NiCrO4 (nickel(II) chromate) [Cmcm], 600 K | r2SCAN+U | median free path (heat carriers) 17 nm | median speed (heat carriers) 3.3 km/s | median lifetime (heat carriers) 5.1 ps
colquiriite-type LiCaNiF6, 300 K | r2SCAN+U | median free path (heat carriers) 17 nm | median speed (heat carriers) 2.9 km/s | median lifetime (heat carriers) 5.4 ps
ThP2S6 [P42/m], 600 K | r2SCAN+rVV10 | median free path (heat carriers) 29 nm | median speed (heat carriers) 1.9 km/s | median lifetime (heat carriers) 13 ps
LiInMo3O8 [P3m1], 300 K | r2SCAN+U | median free path (heat carriers) 71 nm | median speed (heat carriers) 3.7 km/s | median lifetime (heat carriers) 17 ps
YOF (yttrium oxide fluoride) [Pnma], 600 K | DFT (r2SCAN) | median free path (heat carriers) 5.6 nm | median speed (heat carriers) 3.1 km/s | median lifetime (heat carriers) 2.0 ps
InS (indium(II) sulfide) [Pnnm], 600 K | DFT (r2SCAN) | median free path (heat carriers) 48 nm | median speed (heat carriers) 1.9 km/s | median lifetime (heat carriers) 23 ps
In3GaP4 [P-43m], 300 K | DFT (r2SCAN) | median free path (heat carriers) 540 nm | median speed (heat carriers) 2.4 km/s | median lifetime (heat carriers) 200 ps
K2S2 [P-62m], at 300 K | r2SCAN+rVV10 | median free path (heat carriers) 12 nm | median speed (heat carriers) 2.2 km/s | median lifetime (heat carriers) 4.8 ps
CsVI3 [P63/mmc], 300 K | r2SCAN+U+rVV10 | median free path (heat carriers) 5.3 nm | median speed (heat carriers) 1.3 km/s | median lifetime (heat carriers) 3.5 ps
SnSeS [P63mc], 300 K | r2SCAN+rVV10 | median free path (heat carriers) 46 nm | median speed (heat carriers) 2.6 km/s | median lifetime (heat carriers) 14 ps
Cu2ZnSiTe3S [Cm], 300 K | DFT (r2SCAN) | median free path (heat carriers) 110 nm | median speed (heat carriers) 2.2 km/s | median lifetime (heat carriers) 45 ps
Gd3NCl6 [P-1], 300 K | DFT (r2SCAN) | median free path (heat carriers) 12 nm | median speed (heat carriers) 1.8 km/s | median lifetime (heat carriers) 5.6 ps